Calculated properties

Compound; System; Theory; Effective coordination number of Sr; d_mean(Sr), bond length [Å]; Effective coordination number of Hf; d_mean(Hf), bond length [Å]; Effective coordination number of Zr; d_mean(Zr), bond length [Å]
strontium-doped Hf0.5Zr0.5O2, antipolar orthorhombic phase (Pbca), 3.12% of cation sites doped, 1.56% of oxygen sites vacant as compensation; ε_xx = ε_yy = -1% referred to the polar phase's (001) plane, this phase's own lowest-energy orientation, one SQS realization, Zr16Hf15SrO63; r2SCAN+rVV10; 6.3; 2.446; 6.7; 2.122; 6.7; 2.141
P21/c Hf0.5Zr0.5O2 with 6.25% of the cations replaced by Sr, charge-balanced by O vacancies at 3.12% site concentration; ε_xx = ε_yy = +2% referred to the polar phase's (001) plane, this phase's own lowest-energy orientation, one SQS realization, Hf15Zr15Sr2O62; r2SCAN+rVV10; 5.7; 2.404; 6.5; 2.118; 6.4; 2.132